Calculated properties

1. RuO2 (space group P42/mnm), +1% uniaxial strain along [001], other dimensions held: optB88-vdW (remark: without LO-TO splitting) highest-frequency Γ mode without LO–TO splitting 688 cm^-1 [observed: unstrained RuO2 (rutile, P42/mnm): highest zone-centre phonon 716 cm⁻¹ (single crystal, B2g, highest of Raman-active modes only, Raman scattering)]
2. InGa$_5$PAs$_5$ (space group Cm): MACE-MPA-0+D3(BJ) (machine-learned potential) formation enthalpy -0.29 eV atom⁻¹
3. ordered Si$_{0.5}$Ge$_{0.5}$ (space group Pnma), +1% uniaxial deformation along [010]: mBJ computed smallest direct gap 0.894 eV
4. ordered K$_{1.5}$Li$_{0.5}$O (space group Pn$\bar{3}$m): r2SCAN cell volume per atom 19.2 Å³/atom
5. Ga$_2$AlSb$_3$ (space group Imm2), pressurized to 4.5 GPa: PBE d$_{max}$ from Ga to its first coordination shell 2.621 Å, volumetric change -7.685 %
6. ordered Sr$_{0.5}$Ca$_{0.5}$HfO$_3$ (space group I$\bar{4}$2m): PBE (remark: without LO-TO splitting) highest-frequency Γ mode without LO–TO splitting 801 cm^-1
7. CuAlTe$_2$ (space group P3m1), -3% biaxial strain in (0001), no Poisson relaxation: PBEsol nearest-neighbor distance averaged over all atoms 2.501 Å, shortest Al–neighbor distance in the first coordination shell 2.527 Å, d$_{max}$ from Al to its first coordination shell 2.663 Å
8. Na$_2$HPO$_4$ (space group P2$_1$): r2SCAN shortest Na–neighbor distance in the first coordination shell 2.272 Å, d$_{max}$ from Na to its first coordination shell 2.775 Å
9. Rh$_5$B$_4$ (space group P6$_3$/mmc), pressurized to 20 GPa: PBE computed band gap 0.00 eV
10. LaGdO$_2$S (space group P3m1), -3% uniaxial deformation along [11$\bar{2}$0]: PBE cell volume per atom 18.4 Å³/atom
11. Fe$_2$Co$_3$PdNi$_2$ (space group Pmm2): PBE formation enthalpy -0.02 eV atom⁻¹
12. MgLaYO4 (space group I4mm): PBE (remark: doubtful: it includes the strain energy of another functional's geometry) formation enthalpy -3.01 eV atom⁻¹
13. ordered Zr$_{0.75}$Ti$_{0.25}$O$_2$ (space group C222): PBE computed band gap 2.84 eV
14. ordered Zr$_{0.5}$Ti$_{0.5}$N (space group C2/m): PBEsol (remark: doubtful: it includes the strain energy of another functional's geometry) formation enthalpy -1.90 eV atom⁻¹
15. GaB$_4$N$_3$Sb$_2$ (space group R3m): PBE DOS near E$_F$ (about ±0.2 eV) 0.206 states/eV per atom
16. WReTe$_4$ (space group P$\bar{6}$m2), pressurized to 6 GPa: rev-vdW-DF2 cell volume per atom 22.7 Å³/atom
17. Sc$_5$GaN$_6$ (space group P4/mmm), +2% equibiaxial strain in (001): PBEsol cell volume per atom 11.3 Å³/atom
18. Hf$_4$ZrC$_2$N$_3$ (space group Imm2): PBE formation enthalpy -1.45 eV atom⁻¹
19. BaPbO$_2$ (space group P4/mmm): PBE formation enthalpy -1.74 eV atom⁻¹
20. IrAs3 (space group Im-3): HSEsol computed smallest direct gap 0.754 eV
21. SnWS$_3$Se (space group P3m1): r²SCAN+D3(BJ) formation enthalpy -0.45 eV atom⁻¹
22. ordered GaTe$_{0.5}$Se$_{0.5}$ (space group R3m): PBE+D3(BJ) formation enthalpy -0.41 eV atom⁻¹
23. m-HfO$_2$: SevenNet-l3i5 (machine-learned potential) relative energy E$_{rel}$ (reference: Pca21 structure) -27.06 meV atom⁻¹
24. ordered Na$_{0.5}$Li$_{0.5}$Te (space group P6$_3$/mmc), +1.5% equibiaxial strain in (0001): PBEsol a-axis length 4.847 Å, c-axis length 11.06 Å, calculated density 4.207 g/cc, nearest-neighbor distance averaged over all atoms 3.002 Å, shortest Li–neighbor distance in the first coordination shell 3.096 Å, d$_{max}$ from Li to its first coordination shell 3.096 Å
25. Tl$_3$NbSe$_4$ (space group I$\bar{4}$3m), fixed Tl$_3$VSe$_4$ cell: PBE computed band gap 1.98 eV
26. LuMn$_3$B$_4$O$_{12}$ (space group R32): r2SCAN maximum site-projected spin moment 3.900 μB
27. SrBaRu2O6 (space group Fm-3m), at 2 GPa: r2SCAN magnetic moment per atom 0.45 μB per atom
28. ZnGa$_2$O$_4$, free-standing 2D crystal: PBEsol mean 2D Young's modulus 182.1 N/m
29. HfSn$_3$S$_8$ (space group R$\bar{3}$m): PBE (remark: without LO-TO splitting) highest-frequency Γ mode without LO–TO splitting 321 cm^-1
30. GeBiSbSe4 (space group R3m), +1.5% biaxial strain in the (0001) plane: PET-OMat-S (machine-learned potential) (remark: doubtful: it relaxed to a cell whose proportions differ from the given one's by over 8%) strain energy 1.528 meV atom⁻¹, mean in-plane normal stress in the tension-positive convention 0.632 GPa
31. ordered Cd$_{0.25}$Zn$_{0.75}$S (space group P3m1), +1.5% equibiaxial strain in (10$\bar{1}$0): PBE ε(0) 9.9
32. VSeTe, free-standing 2D crystal, uniaxially strained by +3% along a shortest lattice vector: r²SCAN+rVV10 ionisation energy 5.63 eV